r²SCAN+rVV10 gives the reaction O-AlMe2* + glycol → O-AlMe(OCH2CH2OH)* + CH4 (co-reactant's ligand exchange; following O-H* + AlMe3 → O-AlMe2* + CH4; the grafted Al is bonded to one O and one OH of the surface) on α-cristobalite SiO2(101) surface with 4.9 single silanol groups/nm² (cell area 1.63 nm²) (remark: this method missed its lab check on barriers) an activation energy from the adsorbed state of 0.68 eV, a TS energy relative to isolated reactants of -0.62 eV and a reverse activation barrier E_a,r with respect to the adsorbed products of 1.24 eV.
HSE06-D3(BJ)//r²SCAN+rVV10 gives the etch step Cl2(g) → Cl (on a further H) + Cl (on the site's own Ge and its neighbour Ge), with the surface's Ge-Ge (the named bond) and Ge-Ge and Ge-H parted, which frees HCl (the first reaction of Cl2 near the Ge-Ge back bond of (*Ge)(*GeH)GeCl2; once the site has reacted with 1 HCl) on Ge(110) with a full layer of H, one on each top Ge atom (1.36 nm² supercell) (remark: r2SCAN+rVV10 missed its lab check on barriers; a lower path may exist; another bond may react more easily) an activation energy from the adsorbed state of 0.45 eV, a transition state energy with respect to the separated reactants of 0.15 eV, an energy barrier for the back reaction of 1.44 eV and a highest overall barrier between any state and a later state on the energy profile of 0.45 eV.